Calculated properties

r2SCAN+rVV10 run on (1 0 0)-oriented orthorhombic C1 Ge2 Si2 Sn1 surface (space group Imm2, #44), film thickness 3.8 Å finished: ionization energy = 5.15 eV
PBE+D3 run on Ga2NAs (space group R3m), (11-20) surface, 7.3 Å film finished: ionization energy = 4.90 eV